First-principles data

When Ca2ZnO2I2 in No. 12 is calculated with PBEsol (remark: without LO-TO splitting), the ω_max(Γ) is 625 cm-1.
When AgBO2 in Cc is calculated with r2SCAN (remark: without LO-TO splitting), the ω_max(Γ) is 1389 cm-1.